First-principles data

W8Al3C (P422, #89) by rev-vdW-DF2 (remark: doubtful: it includes the strain energy of another functional's geometry) => formation energy 0.29 eV per atom
Zr2HfN (P6_3/mmc, #194) by HSEsol => calculated band gap 0.00 eV